Computed values

Within DFT-PBEsol, Hf5TaVC3 in P3m1 (at 1.5 GPa) is found to have a volume of 15 Å^3/atom.

Within DFT-PBEsol, tetragonal Ga3AsBi2 in P4/mmm, no. 123 is found to have a volume of 22 Å^3/atom.